{"compound": "TaRuAs", "space_group": "F-43m", "method": "r²SCAN", "remark": "doubtful", "average electron effective mass [mₑ]": 0.25}
{"compound": "monoclinic silver scandium indium selenide (Ag3ScIn2Se6)", "space_group": "No. 12", "method": "r²SCAN", "average electron effective mass [mₑ]": 0.18}
{"compound": "tetragonal rubidium lithium magnesium selenide (RbLiMgSe2)", "space_group": "No. 119", "method": "TM", "average electron effective mass [mₑ]": 0.25}
{"compound": "monoclinic InGa2S2Se", "space_group": "No. 8", "method": "rev-vdW-DF2", "average electron effective mass [mₑ]": 0.27}
{"compound": "tetragonal gallium aluminum antimonide (GaAl4Sb5)", "space_group": "No. 119", "method": "mBJ", "average electron effective mass [mₑ]": 0.19}
{"compound": "MgCd2SeTe2", "space_group": "Cm", "method": "r2SCAN+rVV10", "average electron effective mass [mₑ]": 0.13}
{"compound": "tetragonal BeCu2SiTe4", "space_group": "No. 82", "method": "HLE17", "average electron effective mass [mₑ]": 0.29}
{"compound": "cubic calcium palladium fluoride (CaPdF6)", "space_group": "No. 225", "method": "HSE12s", "remark": "doubtful", "average electron effective mass [mₑ]": 1.61}
{"compound": "cubic Li-Sc-Au-Al compound LiScAuAl", "space_group": "No. 216", "method": "TASK", "average electron effective mass [mₑ]": 0.80}
{"compound": "monoclinic Mg2Sb2Se3SI2", "space_group": "No. 8", "method": "r²SCAN", "average electron effective mass [mₑ]": 0.37}
{"compound": "monoclinic LiHTe", "space_group": "No. 11", "method": "HSE06", "average electron effective mass [mₑ]": 0.31}
{"compound": "tetragonal magnesium beryllium zinc oxide (MgBeZn2O4)", "space_group": "No. 121", "method": "vdW-DF3-opt2", "average electron effective mass [mₑ]": 0.29}
{"compound": "Ca2SiO4", "space_group": "P21/m", "method": "r²SCAN", "average electron effective mass [mₑ]": 0.47}
{"compound": "rhombohedral SrYInSnO6", "space_group": "No. 146", "method": "HSE06", "average electron effective mass [mₑ]": 0.34}
{"compound": "rhombohedral strontium tin fluoride (SrSnF6)", "space_group": "No. 166", "method": "r²SCAN", "average electron effective mass [mₑ]": 0.59}
{"compound": "Y3CuS6", "space_group": "P-1", "method": "r²SCAN", "remark": "doubtful: the gap is so narrow that the bands may be inverted", "average electron effective mass [mₑ]": 1.17}
{"compound": "Ba2SeH2", "space_group": "I4/mmm", "method": "HSE06", "average electron effective mass [mₑ]": 0.46}
{"compound": "BaMgS2", "space_group": "Cmcm", "method": "PBEsol", "average electron effective mass [mₑ]": 0.47}
{"compound": "rhombohedral niobium gallium fluoride (NbGaF6)", "space_group": "No. 148", "method": "PBEsol", "remark": "doubtful", "average electron effective mass [mₑ]": 5.34}
{"compound": "orthorhombic barium calcium telluride (Ba3CaTe4)", "space_group": "No. 65", "method": "optB88-vdW", "remark": "doubtful", "average electron effective mass [mₑ]": 0.33}
{"compound": "cubic sodium lithium silver phosphide (NaLiAgP)", "space_group": "No. 216", "method": "TASK", "average electron effective mass [mₑ]": 0.16}
{"compound": "orthorhombic Pb3S2Se", "space_group": "No. 71", "method": "r²SCAN", "remark": "doubtful", "average electron effective mass [mₑ]": 0.17}
{"compound": "monoclinic barium indium oxide (Ba2In2O5)", "space_group": "No. 12", "method": "PBEsol", "average electron effective mass [mₑ]": 0.29}
{"compound": "trigonal indium gallium aluminum antimonide (InGaAlSb3)", "space_group": "No. 156", "method": "r²SCAN", "remark": "doubtful: the gap is so narrow that the bands may be inverted", "average electron effective mass [mₑ]": 0.03}
{"compound": "monoclinic Sr4CdHgP2As2", "space_group": "No. 6", "method": "HSE06", "average electron effective mass [mₑ]": 0.12}
{"compound": "monoclinic cesium calcium cadmium telluride (Cs2CaCd2Te4)", "space_group": "No. 12", "method": "WC", "average electron effective mass [mₑ]": 0.38}
{"compound": "monoclinic Sr2SnO2Se2", "space_group": "No. 12", "method": "PBEsol", "average electron effective mass [mₑ]": 0.24}
{"compound": "orthorhombic cadmium lead sulfide (CdPb2S3)", "space_group": "No. 71", "method": "optPBE-vdW", "remark": "doubtful", "average electron effective mass [mₑ]": 0.20}
{"compound": "hexagonal RbScPH", "space_group": "No. 186", "method": "r2SCAN+D3(BJ)", "average electron effective mass [mₑ]": 1.62}
{"compound": "monoclinic YSbS3", "space_group": "No. 11", "method": "r²SCAN", "remark": "doubtful", "average electron effective mass [mₑ]": 0.81}
{"compound": "monoclinic scandium indium yttrium nitride (Sc3In2YN6)", "space_group": "No. 10", "method": "r²SCAN", "average electron effective mass [mₑ]": 0.35}
{"compound": "NaAlAsH", "space_group": "P63mc", "method": "r²SCAN", "average electron effective mass [mₑ]": 0.34}